ScFeCo2Sb2 in Pmn21
functional: r²SCAN
lattice constant a: 4.205 Å
lattice constant b: 8.297 Å
lattice constant c: 5.937 Å

trigonal FeCo₃Pd₂(101̄0) surface in P3̄m1, #164, 9.0 Å thin film
functional: r2SCAN+rVV10
work function: 4.72 eV

rhombohedral TiCrC(112̄0) surface in R3m, #160, 5.9 Å thin film
functional: WC
density of states within about 0.2 eV of the Fermi level: 0.831 states/eV per atom

orthorhombic CsCuSe(1 0 0) surface in Cmcm, #63, 8.2 Å thin film
functional: mBEEF
theoretical band gap: 0.52 eV

hexagonal TiTaAlC in P6̄m2, #187
functional: rMS-RPBEl
density of states within about 0.4 eV of the Fermi level: 0.321 states/eV per atom

MoPtNi4 in F-43m, Cu substituting for Ni, 1 in 16
functional: HSE
substitution energy: 0.03 eV

orthorhombic V₉Cu(0 1 0) surface in Cmmm, #65, 5.9 Å thin film
functional: r²SCAN
density of states within about 0.2 eV of the Fermi level: 1.258 states/eV per atom

tetragonal LiHg₂AlSe₄ in I4̄, #82, silver on the mercury site (Ag_Hg) (site 1 of 2), 1 out of 10
functional: WC
remark: doubtful
net spin moment of the cell: 0.001 μB
largest spin moment on one atom: 0.000 μB

W2Pt4Ni3 in C2/m
functional: PET-OMat-S (machine-learned potential)
volume: 14.0 Å³/atom

monoclinic In₂HfCl₂Br₄ in C2/m, #12
functional: MACE-MPA-0 (machine-learned potential)
remark: without LO-TO splitting
highest zone-center phonon frequency: 283 cm-1

MgSc4Ag5 in P4/mmm, Hf substituting for Sc (site 2 of 2), 1 in 16
functional: GGA-PBEsol
substitution energy: 0.80 eV

orthorhombic VW(0 0 1) surface in Imma, #74, 4.3 Å thin film
functional: r²SCAN
density of states within about 0.2 eV of the Fermi level: 1.342 states/eV per atom